Within DFT (r2SCAN), Co3 Fe11 Pt2 in Pm-3m is found to have a largest local moment of 3.10 μB, a volume magnetization μ0M of 2.28 T, a magnitude of the spin polarization at the Fermi level of 1 % and an energy gain of the FM state over the most stable alternative spin configuration of 180 meV per magnetic atom. Within r²SCAN+U+rVV10, CrRuCl6 in C2 is found to have a largest local moment of 2.75 μB, a volume magnetization μ0M of 0.00 T and an energy gain of the FM state over the most stable alternative spin configuration of -7 meV per magnetic atom. Within DFT (r2SCAN), Mn1 Na1 O6 Pt2 in Cmmm (remark: the magnetic order is undecided) is found to have a largest local moment of 2.93 μB, a volume magnetization μ0M of 0.41 T, a magnitude of the spin polarization at the Fermi level of 72 % and an energy gain of the FM state over the most stable alternative spin configuration of 1.6 meV per magnetic atom. Eu2 Ir3 Os1 Si4 in P-4m2 was studied in DFT-PBE, where its largest local moment equals 6.61 μB, its volume magnetization μ0M equals 0.00 T, its magnitude of the spin polarization at the Fermi level equals 0.0 % and its energy gain of the FM state over the most stable alternative spin configuration equals -1 meV per magnetic atom.